compound & space group & system & theory & remark & result \\
\hline
sapphire (Al$_2$O$_3$) & - & aluminum-site platinum, total magnetic moment 0 μB for q = +1 and 1 μB for q = 0 & HISS & such barriers missed their lab check, and real ones can be far lower & Marcus electron-capture barrier, q = +1 1.32 eV; classical hole-capture energy barrier from the crossing of the configuration-coordinate curves, initial charge 0 1.51 eV; Marcus barrier for valence-band hole capture by the 0 charge state 1.15 eV \\
Ru substituting for Cu at the coincidence interface of Al-terminated θ-CuAl2(001) with TiN(001) & - & one solute atom per 0.72 nm², matched at 1:4 surface cells, rotated by 0°, TiN strained by 0.3% and 0.3% & DFT-r2SCAN & not checked against measurements; an idealized interface, with no sites tried inside the TiN & segregation energy at the TiN fracture surface relative to substitutional solute in bulk CuAl$_2$ (negative if favourable) 5.02 eV \\
binding of C$_6$H$_4$O$_2$²⁻ to [Ce(C$_6$H$_4$O$_2$)$_2$(H$_2$O)$_4$]⁻ in water to give [Ce(C$_6$H$_4$O$_2$)$_2$(C$_6$H$_5$O$_2$)(OH)]³⁻ and 3 H$_2$O & - & ligand, in any protonation state: catecholate & ωB97M-V/SMD//B3LYP-D4 with no outer waters & this method missed its lab check; the method's mean absolute error on like measurements is 9.3 log units & log10 of the stability constant at 25 °C 14.1; standard Gibbs energy of reaction (Δ$_r$G°) at 25 °C -80.6 kJ/mol \\
H-terminated Si(110) & - & reaction H* + H* → H2(g) (recombinative desorption) at two top atoms that face each other across a trough (Si-H and Ge-H), surface cell area 1.25 nm² & transition-state theory on HSE06-D3(BJ)//r2SCAN+rVV10 & r2SCAN+rVV10 missed its lab check on barriers & log10(k/s⁻¹) at 400 °C -1.1; log10(k/s⁻¹) at 600 °C 2.6; log10(k/s⁻¹) at 800 °C 4.9; log10(k/s⁻¹) at 1000 °C 6.4 \\
near-interface Ga dangling bond with three N back-bonds at SiO$_2$ on both polar faces of GaN & - & 0.7 Å into the GaN from interface 1, the Ga face, (0001), of GaN against SiO2, total charge 0, reaction: Ga• + H2S → Ga-SH + H & DFT-r2SCAN & one path at one site in one model; a route with other bond changes is lower; the released atom ends up bonded, not free; more than one step, with one saddle converged; not checked against measurements & E$_{TS}$ relative to neutral DB + H$_2$S(g) 1.56 eV \\
wurtzite ZnS with Mg on 41.7% of the cation sites & - & stress-free, one quasi-random Zn28Mg20S48 cell, single domain & DFT-HSE06 & not checked against measurements & piezoelectric constant e$_{33}$ 0.36 C m⁻²; piezoelectric constant e$_{31}$ -0.19 C m⁻²; piezoelectric constant e$_{15}$ -0.15 C m⁻²; effective thin-film piezoelectric coefficient e$_{31}$,f -0.32 C m⁻² \\
monoclinic Ga$_2$O$_3$ & - & gallium-site beryllium neighboring oxygen-site chlorine, charge +1, spin 1/2, on the Ga site with 4 O at a mean 1.84 Å and the O site with 3 Ga at a mean 1.91 Å, about C1 symmetry, nucleus: O with 1 Be at 1.68 Å and 2 Ga at 1.94 to 2.10 Å, with the most spin & DFT-HSE06 & - & a$_{iso}$(¹⁷O) -71.8 MHz; axial component of the ¹⁷O hyperfine tensor, (A∥ − A$_{iso}$)/2 -101 MHz; eQV_zz/h at the ¹⁷O nucleus -7.98 MHz; asymmetry of the EFG tensor 0.29; site spin magnetisation (Voronoi-cell integration) 0.638 electrons; l = 0 projected spin population in the atom's PAW sphere 0.013 electrons \\
gas-phase formation of Sc(PH$_2$)Br$_2$ and HBr from ScBr$_3$ and PH$_3$ by protonolysis & - & - & CCSD(T)//ωB97X-D3(BJ) & the same calculation in ωB97M-V missed its lab check on transition metals' reaction enthalpies & heat of reaction ΔH at 298 K 159.5 kJ/mol \\
amorphous ternary oxide containing indium and gallium in a mole ratio of 1 to 1 & - & O atom (bonded to 1 In and 2 Ga at 1.88 to 2.09 Å), defect-free, melt-quenched sample 5 & HSE06 on r2SCAN geometries & such values missed their lab check; a learned potential made the glass & oxygen-17 quadrupolar coupling C_Q 4.73 MHz \\
W(110) without adsorbates & - & one impact of a neutral 50 eV Ar atom, incident axis tilted 55° from the surface normal, two top-layer W atoms 1.26 and 1.01 Å off axis, slab T = 0 K & r2SCAN molecular dynamics & one trajectory, not a mean & max. Ar depth relative to the highest host atom (positive below, negative above) -1.17 Å; minimum projectile–W distance along the trajectory 1.58 Å; largest kinetic energy acquired by a recoiling W atom of the target 5.76 eV \\
gas-phase Rh(C$_2$H$_4$)(acac) + CH$_4$ oxidative addition yielding RhH(C$_2$H$_4$)(acac)(CH$_3$) & - & acac: acetylacetonate & transition-state theory with Eckart tunneling on r2SCAN-D4//ωB97X-D3(BJ) & the same calculation in ωB97M-V missed its lab check on rates; overstated, as the saddle lies below the reactants; may be far slower at low pressure & base-10 logarithm of the limiting high-pressure rate constant k$_∞$ in cm³ molecule⁻¹ s⁻¹ at 100 °C -9.5; base-10 logarithm of the limiting high-pressure rate constant k$_∞$ in cm³ molecule⁻¹ s⁻¹ at 200 °C -10.0; base-10 logarithm of the limiting high-pressure rate constant k$_∞$ in cm³ molecule⁻¹ s⁻¹ at 300 °C -10.5; base-10 logarithm of the limiting high-pressure rate constant k$_∞$ in cm³ molecule⁻¹ s⁻¹ at 400 °C -10.8 \\
a-InGaZnO$_4$ cooled at a rate of 270 × 10¹² K/s & - & O atom (bonded to 3 In and 1 Ga; 3.91 Å from the defect) at an O vacancy with one H 2.7 Å away (charge -1; as H on metal; the missing O was bonded to 1 In, 1 Ga and 1 Zn; the metals nearest to the vacant site are In at 1.3 Å, Ga at 1.6 Å, Zn at 2.7 Å, In at 3.1 Å and Ga at 3.4 Å) & LAK on r2SCAN geometries & such values missed their lab check; a learned potential made the glass; metals trap two of the electrons, and in HSE06 such forms are almost never as stable as charge +1 & oxygen-17 quadrupolar coupling C_Q -1.40 MHz \\
La$_2$Si$_2$O$_7$ glass & - & one Kr atom, bottleneck of one cell, d(center–nearest atom) = 1.98 Å in the unperturbed host, guest–host d$_{min}$ = 2.78 Å for Kr···O & transition-state theory on r2SCAN+rVV10 & not checked against measurements; a learned potential made the glass; bonds of the glass change; the gas only turns or shifts at the saddle; a lower path may be missing; uncertain by an order of magnitude or more; a real film may be far more permeable & log10 P at 25 °C for that cell (dilute-gas permeability P in mol/(m·s·Pa)) -71.3; log10 P at 200 °C for that cell (dilute-gas permeability P in mol/(m·s·Pa)) -50.1; log10 P at 400 °C for that cell (dilute-gas permeability P in mol/(m·s·Pa)) -39.4; log10 P at 900 °C for that cell (dilute-gas permeability P in mol/(m·s·Pa)) -28.6 \\
diffusion of the pair of substitutional S and a vacancy on Ru sites along the Σ7 (321)[-111] symmetric tilt grain boundary in CsCl-type RuAl & - & - & DFT-PBEsol & not checked against measurements; the defect's lowest form includes an antisite, and might come apart & defect formation energy at the boundary minus that of the same defect in bulk RuAl -1.57 eV \\
gaseous InCl3(OH2) & - & name: aquatrichloroindium & binary-encounter-Bethe (BEB) theory on G0W0 levels//ωB97X-D3(BJ) & not checked against measurements & total ionization cross section at an incident electron energy of 100 eV 15.9 Å²; total ionization cross section at an incident electron energy of 200 eV 12.8 Å²; total ionization cross section at an incident electron energy of 500 eV 7.66 Å²; total ionization cross section at an incident electron energy of 1000 eV 4.69 Å² \\
rutile GeO$_2$ & #136 & germanium-site palladium, charge -1, spin 1/2, about C2h symmetry, nucleus: Ge with 6 O at 1.86 to 1.92 Å, 3.43 Å from the atom with the most spin, mean of 2 alike & DD-PBE0 on HSE06 geometries & rough, as it's sensitive to the k-mesh; the isotropic part lacks core polarization & ⁷³Ge Fermi contact hyperfine interaction -2.21 MHz; ⁷³Ge dipolar hyperfine constant T (A∥ = a$_{iso}$ + 2T) -0.12 MHz \\